Simulation summary

1. lanthanum palladium fluoride LaPdF6 (Fm-3m, cubic): r2SCAN meta-GGA ΔE_f -2.85 eV/atom
2. Sc-Fe-Pt compound Sc2Fe3Pt (P63/mmc, hexagonal): r2SCAN meta-GGA ΔE_f -0.48 eV/atom